compound	space group	system	functional	remark	substitutional energy [eV]
CuAl2-type Fe2B	-	Al_B, 1/8 substitution	mBEEF	doubtful: it includes the strain energy of another functional's geometry	1.60
BaMgF4	Cmc21	Zn substituting for Mg, 1 in 4	GGA-PBEsol	-	3.66
La2Pd3AuSb4	C222	Pb substituting for Sb (site 2 of 3), 1 in 12	optB88-vdW	doubtful: it includes the strain energy of another functional's geometry	0.47
PdNi7Ge4	Pm	Fe_Ni (site 2 of 7), 1/14 substitution	SOGGA	-	0.46
Bi2Si2O7	C2/m	Ge_Si, 1/6 substitution	HSE	-	3.62
Ta2CrRu	Fm-3m	Mn_Ru, 1/8 substitution	GGA-PBEsol	-	0.27
chalcopyrite AgAlTe2	-	Mo_Al, 1/8 substitution	GGA-PBEsol	-	3.20
MnBiAsO5	P-1	Ni_Mn, 1/4 substitution	r²SCAN	-	1.86
orthorhombic MgGeN2	Pna21	Pd substituting for Ge, 1 in 8	rSCAN	doubtful: it includes the strain energy of another functional's geometry	5.69
YInSe2	R-3m	Ba_Y, 1/7 substitution	DFT-LDA	doubtful: it includes the strain energy of another functional's geometry	1.07
Ga2S2Te	-	I substituting for Te in a sheet, 1 in 12	HSE	doubtful: it includes the strain energy of another functional's geometry	-0.26
Ti4WC4N	R-3m	S substituting for N, 1 in 4	r²SCAN	-	2.34
Sb3Se4	R-3m	Br_Se (3-fold site), 1/16 substitution	r²SCAN+D3(BJ)	-	-0.03
HfTiV2Ge2	I4mm	Nb_V, 1/10 substitution	GGA-PBEsol	-	0.05
MgLaZn	P31m	Li_Zn (next to 6 La and 3 Mg), 1/9 substitution	HSE	-	0.87
Ti2MoAl5	P4/mmm	Nb_Ti (site 2 of 2), 1/8 substitution	DFT-LDA	doubtful: it includes the strain energy of another functional's geometry	0.30
Pb5Sn2Se2Te5	Cm	Sb_Pb (site 5 of 5), 1/15 substitution	DFT-LDA	doubtful: it includes the strain energy of another functional's geometry	1.10
GeBi2Te4	R-3m	Cd_Bi, 1/8 substitution	r²SCAN	doubtful: it includes the strain energy of another functional's geometry	0.22
Rb2InBiI6	R3	Br_I (site 2 of 2), 1/24 substitution	HSE	-	-0.39
rock-salt InAs	-	Si_As, 1/16 substitution	r²SCAN	-	1.32
Sr3Rh4Bi4	I-42m	Cu_Rh, 1/12 substitution	GGA-PBEsol	-	0.37
CuBC4N4	P-43m	Bi substituting for C, 1 in 16	DFT-LDA	doubtful: it includes the strain energy of another functional's geometry	3.61
Ta4W3	R-3m	vanadium incorporated on the Ta sublattice (next to 5 Ta and 3 W), 1/16 substitution	PET-OMat-S (machine-learned potential)	-	0.07
Mo6PtNi	P4/mmm	Nb substituting for Mo (next to 8 Mo and 4 Ni), 1 in 24	GGA-PBEsol	-	0.01
SrAuIn2Ge	I4mm	Na_Sr, 1/5 substitution	PET-OMat-S (machine-learned potential)	-	1.43
La4InTe3	I4/mmm	Pb substituting for In, 1 in 4	rev-vdW-DF2	doubtful: it includes the strain energy of another functional's geometry	-0.41
Y2FeZnC	P4/mmm	Cu_Fe, 1/6 substitution	WC	doubtful: it includes the strain energy of another functional's geometry	0.99
6R-TaS2	R3m	Cu_Ta (site 1 of 2), 1/8 substitution	r²SCAN	doubtful: it includes the strain energy of another functional's geometry	3.44
SrTeO3	P21/c	Se_Te, 1/8 substitution	MACE-MPA-0 (machine-learned potential)	-	0.40
TaRhCu4	F-43m	Fe substituting for Rh, 1 in 4	PET-OMat-S (machine-learned potential)	-	1.52
AgCu4Bi	F-43m	Mg_Ag, 1/4 substitution	PET-OMat-S (machine-learned potential)	-	-0.77
Pb7S4Se3	P1	Te_Se (site 2 of 3), 1/6 substitution	HSE	doubtful: it includes the strain energy of another functional's geometry	0.70